DFT results

We ran r²SCAN+rVV10 on rubidium tetrafluoromanganate(II) in No. 139 and found that its density is 4.14 g/cm³ and its cohesive energy is 4.25 eV/atom. Experiment gives it a density of 3.95 g/cm³ (K2NiF4 type, 293 K, pycnometry).
When nickel bromide in No. 166 is calculated with r²SCAN+rVV10, the density is 5.19 g/cm³, the energy above competing phases is -312 meV/atom and the cohesive energy is 3.32 eV/atom. Experiment gives NiBr2 (R-3m) a density of 5.1 g/cm³ and a cohesive energy of 2.97 eV per atom.
When CsAs4O6F in No. 38 is calculated with rev-vdW-DF2, the density is 3.93 g/cm³.
We ran r2SCAN meta-GGA on YRu2Ge2 in No. 139 and found that its density is 8.21 g/cm³, its energy above competing phases is -91 meV/atom, its cohesive energy is 5.60 eV/atom and its states at Fermi level is 0.43 per eV per atom.
When Cs3Au3Bi2 in No. 166 is calculated with DFT (PBE), the density is 7.21 g/cm³, the energy above competing phases is -49 meV/atom and the cohesive energy is 2.44 eV/atom.
We ran r2SCAN meta-GGA on lithium thioindate in No. 227 and found that its density is 4.11 g/cm³, its energy above competing phases is 39 meV/atom and its cohesive energy is 3.57 eV/atom. As measured, LiInS2 (orthorhombic, Pna21) has a density of 3.54 g/cm³.
When PdGa in No. 198 is calculated with r2SCAN meta-GGA, the density is 9.92 g/cm³, the energy above competing phases is -75 meV/atom, the cohesive energy is 4.13 eV/atom and the states at Fermi level is 0.26 per eV per atom.
When HfSeS in P21/m is calculated with r²SCAN+rVV10, the density is 6.69 g/cm³, the energy above competing phases is 2 meV/atom and the cohesive energy is 5.83 eV/atom.
When Ra2LuNbO6 in No. 225 is calculated with r2SCAN meta-GGA, the density is 8.92 g/cm³, the energy above competing phases is -83 meV/atom and the cohesive energy is 6.41 eV/atom.
When Co2InTe3 in No. 119 is calculated with r2SCAN meta-GGA, the density is 5.86 g/cm³, the cohesive energy is 3.25 eV/atom and the states at Fermi level is 0.24 per eV per atom.
When NbSiSe4Br4 in No. 1 (treated as non-magnetic) is calculated with r²SCAN+rVV10, the density is 4.15 g/cm³ and the cohesive energy is 3.56 eV/atom.
When ScIr3B2 in No. 191 is calculated with DFT (PBE), the density is 13.64 g/cm³, the energy above competing phases is 2 meV/atom, the cohesive energy is 7.05 eV/atom and the states at Fermi level is 0.18 per eV per atom.
We ran DFT (PBE) on α-lithium aluminum hexahydride and found that its density is 1.02 g/cm³, its energy above competing phases is -23 meV/atom and its cohesive energy is 2.46 eV/atom. Experiment gives it a density of 1.02 g/cm³.
When Rb5KS3 in Pnma is calculated with r²SCAN+rVV10, the density is 3.12 g/cm³, the energy above competing phases is 0 meV/atom and the cohesive energy is 2.83 eV/atom.
When NaTi2VO6 in No. 11 is calculated with r²SCAN+rVV10, the density is 3.56 g/cm³ and the cohesive energy is 6.28 eV/atom.
We ran r2SCAN meta-GGA on nickel diphosphide in No. 139 and found that its density is 3.60 g/cm³, its energy above competing phases is 234 meV/atom and its cohesive energy is 4.01 eV/atom. When NiP2 (phase not stated) is measured, the density is 4.7 g/cm³ (synthesised at 65 kbar).